First-principles data

## amorphous multicomponent oxide with In, Ga and Zn cations in a mole ratio of 2:1:2, O atom (neighbours Zn at 1.92 Å (which has 4 O), Zn at 1.94 Å (4 O), In at 2.01 Å (4 O); 3.12 Å from the defect) at an O vacancy (charge +2; the missing O was bonded to 3 In; nearest metals In at 2.5 Å, In at 2.5 Å, In at 2.5 Å, In at 3.3 Å and Zn at 3.4 Å), 1 eV broadening, energy scale calibrated to ZnO's measured peak
r²SCAN with a full core hole results
remark: such values missed their lab check; a learned potential made the glass; includes a lasting rearrangement of the glass
onset of the O K-edge absorption (where the cross-section reaches 0.25 Mb): 530.20 eV
centroid of the O K-edge absorption (over 528 to 548 eV): 538.24 eV
peak energy of the O K-edge absorption (1st of 2 peaks): 530.6 eV
peak energy of the O K-edge absorption (2nd of 2 peaks): 537.0 eV

## amorphous HfO2 with 6.7 OH groups/nm², Cl atom (bonded to Zr, and to Hf of the surface; Cl-Zr 2.57 Å, Cl-surface Hf 2.62 Å) of intact adsorbed ZrCl4, coverage 0.84 per nm²
r²SCAN+rVV10 results
remark: one small patch, and a learned potential made the glass; a bond of the surface opens
height above the adsorbate-free surface's top heavy atom: -0.7 Å

## Zr(NH2)2⁺ + NH2⁻ channel in the electron-impact ion-pair dissociation of gas-phase Zr(NH2)3
r²SCAN-D4//ωB97X-D3(BJ) results
remark: not checked against measurements
thermochemical threshold energy at 0 K: 9.79 eV

## amorphous SiO2 with 4.1 OH/nm², reaction [C4H9O3P]H* + HfCl4 → [C4H9O3P]HfCl3* + HCl at a full inhibitor layer of butylphosphonic acid (bound by BuPO3H2 + OH* → PC4H10O3* + H2O; 3.4 per nm²), 1.45 nm² cell, gas at 10 Pa
transition-state theory on optB88-vdW//r²SCAN+rVV10 results
remark: not checked against measurements; an unconfirmed saddle; one patch of a glass that a learned potential made; the slab has a lower form; with estimated vibrations
Arrhenius activation energy of the reaction from the adsorbed state (250 °C): 0.80 eV
log10 of the rate constant of the reaction from the adsorbed state in s⁻¹ (250 °C): 5.4
log10 of the reaction probability per collision (250 °C): 0.0